Simulation summary

According to PBEsol on HSE06 geometries, N on C's site next to Sn on C's site in C in Fd-3m (charge 0, spin 1/2, about Cs symmetry, nucleus: C with 4 C at 1.49 to 1.56 Å, 1.49 Å from the atom with the most spin, mean of 2 alike) has an isotropic ¹³C hyperfine coupling constant of -17.9 MHz, a b(¹³C) (where A∥ = a + 2b) of 1.31 MHz and a local spin population from Voronoi analysis of 0.008 electrons. According to hybrid DFT (HSE06), an Au interstitial defect in 4H-SiC in P63mc (4H polytype, charge 0, spin 1/2, about C1 symmetry, nucleus: C with 4 Si at 1.79 to 1.90 Å, 1.79 Å from the atom with the most spin) (remark: this charge is never the stable one) has an isotropic ¹³C hyperfine coupling constant of 29.2 MHz, a b(¹³C) (where A∥ = a + 2b) of 4.92 MHz, a local spin population from Voronoi analysis of 0.048 electrons, a N_s↑ − N_s↓ in the atom's PAW sphere of 0.005 electrons and an integrated p spin density inside the atomic PAW sphere of 0.022 electrons.